First-principles data

At the r2SCAN level, orthorhombic Cu5Sn in Cmmm shows a N(E_F) including spin-orbit coupling of 0.27 per eV per atom.
At the r²SCAN+rVV10 level, Ag2PTeSe4 in P1 shows a N(E_F) including spin-orbit coupling of 0.11 per eV per atom.
At the r2SCAN level, tetragonal TaWMo6 in P4/mmm shows a N(E_F) including spin-orbit coupling of 0.41 per eV per atom.
According to r2SCAN, orthorhombic Zr3NiIr2ZnAl2 in Amm2 has a N(E_F) including spin-orbit coupling of 0.55 per eV per atom and a SOC-corrected cohesive energy of 5.57 eV/atom.